Computed values

* CaMoO4(112) on PbSe(111): r2SCAN+rVV10 with HSE06 band edges valence band offset (CaMoO4 relative to PbSe) -4.58 eV
* Pn-3m SiC2N4(111) on R-3 Te4O9(0001): r2SCAN+rVV10 with HSE06 band edges valence band offset (SiC2N4 relative to Te4O9) 0.61 eV, conduction band offset (SiC2N4 relative to Te4O9) 2.56 eV
* Gd2Sn2O7(110) on MgTe2(110): r2SCAN+rVV10 with HSE06 band edges (remark: 4f levels left out) valence band offset (Gd2Sn2O7 relative to MgTe2) -1.88 eV, conduction band offset (Gd2Sn2O7 relative to MgTe2) 0.93 eV
* I-42d CdSnP2(101) on I-42d ZnSnAs2(101), fit 3: r2SCAN+rVV10 with HSE06 band edges (remark: not checked against measurements) valence band offset (CdSnP2 relative to ZnSnAs2) -0.45 eV, conduction band offset (CdSnP2 relative to ZnSnAs2) 0.10 eV
* P4/nmm SrHBr(001) on Pbcm CaNb2O4(100): r2SCAN+rVV10 with HSE06 band edges valence band offset (SrHBr relative to CaNb2O4) -3.00 eV, conduction band offset (SrHBr relative to CaNb2O4) -0.31 eV
* SrTiN2(001) on InGaAs2(001) [zincblende (100)]: r2SCAN+rVV10 with HSE06 band edges valence band offset (SrTiN2 relative to InGaAs2) 0.32 eV, conduction band offset (SrTiN2 relative to InGaAs2) 1.68 eV
* ScAlN2(100) [wurtzite (11-20)] on TiO2(101) [I41/amd]: r2SCAN+rVV10 with HSE06 band edges valence band offset (ScAlN2 relative to TiO2) 2.82 eV, conduction band offset (ScAlN2 relative to TiO2) 3.44 eV
* CdSnAs2(110) on CdSnP2(110): HSE06 (remark: not checked against measurements) valence band offset (CdSnAs2 relative to CdSnP2) 0.42 eV, conduction band offset (CdSnAs2 relative to CdSnP2) -0.60 eV
* Pnma MoO3(100) on Cmcm MgTi2O5(001): r2SCAN+rVV10 with HSE06 band edges valence band offset (MoO3 relative to MgTi2O5) -2.20 eV, conduction band offset (MoO3 relative to MgTi2O5) -3.44 eV
* Ag2ZnSnS4(110) on Ba3Nb2O8(01-12): r2SCAN+rVV10 with HSE06 band edges valence band offset (Ag2ZnSnS4 relative to Ba3Nb2O8) 1.11 eV, conduction band offset (Ag2ZnSnS4 relative to Ba3Nb2O8) -3.76 eV
* Ba5Sb4(100) on MgF2(100): r2SCAN+rVV10 with HSE06 band edges valence band offset (Ba5Sb4 relative to MgF2) 6.90 eV, conduction band offset (Ba5Sb4 relative to MgF2) -2.02 eV
* GeSe(001) on AgAlTe2(101): r2SCAN+rVV10 with HSE06 band edges valence band offset (GeSe relative to AgAlTe2) 0.52 eV, conduction band offset (GeSe relative to AgAlTe2) -0.11 eV
* F-43m AlSb(110) on P42/mnm NiF2(110): r2SCAN+rVV10 with HSE06 band edges valence band offset (AlSb relative to NiF2) 3.78 eV, conduction band offset (AlSb relative to NiF2) -0.65 eV
* InSe(0001) [P63/mmc] on WS2(0001): r2SCAN+rVV10 with HSE06 band edges valence band offset (InSe relative to WS2) -0.22 eV, conduction band offset (InSe relative to WS2) -0.60 eV
* Bi2O2Se(103) on Ba2BiSbO6(11-20): r2SCAN+rVV10 with HSE06 band edges valence band offset (Bi2O2Se relative to Ba2BiSbO6) 0.51 eV
* TiO2(112) [I41/amd] on GaAs(110): r2SCAN+rVV10 with HSE06 band edges valence band offset (TiO2 relative to GaAs) -3.42 eV, conduction band offset (TiO2 relative to GaAs) -1.13 eV
* Ia-3 Y2O3(110) on Fm-3m PbSe(110): r2SCAN+rVV10 with HSE06 band edges valence band offset (Y2O3 relative to PbSe) -2.44 eV
* TlBr(110) on AlSb(110): r2SCAN+rVV10 with HSE06 band edges valence band offset (TlBr relative to AlSb) -1.81 eV, conduction band offset (TlBr relative to AlSb) -1.51 eV
* I-42d MgSiAs2(110) on I-42d CdSiAs2(110), fit 2: r2SCAN+rVV10 with dielectric-dependent hybrid r2SCAN band edges (remark: this method missed its lab check) valence band offset (MgSiAs2 relative to CdSiAs2) -0.40 eV, conduction band offset (MgSiAs2 relative to CdSiAs2) 0.03 eV
* Ho2O2Se(0001) on ZnO(0001)A: r2SCAN+rVV10 with HSE06 band edges (remark: 4f levels left out) valence band offset (Ho2O2Se relative to ZnO) 1.47 eV, conduction band offset (Ho2O2Se relative to ZnO) 1.91 eV
* trigonal La2O3(0001) on GaS(0001): r2SCAN+rVV10 with HSE06 band edges valence band offset (La2O3 relative to GaS) 0.11 eV, conduction band offset (La2O3 relative to GaS) 3.11 eV
* AlInP2(112) [zincblende (110)] on MgGeAs2(110): HSE06 (remark: not checked against measurements) valence band offset (AlInP2 relative to MgGeAs2) -0.32 eV, conduction band offset (AlInP2 relative to MgGeAs2) 0.34 eV
* P21 AsS2(100) on R-3c Al2O3(0001): r2SCAN+rVV10 with HSE06 band edges valence band offset (AsS2 relative to Al2O3) 1.70 eV, conduction band offset (AsS2 relative to Al2O3) -4.45 eV
* Ag2GeO3(001) on CsCl(110): r2SCAN+rVV10 with HSE06 band edges valence band offset (Ag2GeO3 relative to CsCl) 1.94 eV, conduction band offset (Ag2GeO3 relative to CsCl) -3.41 eV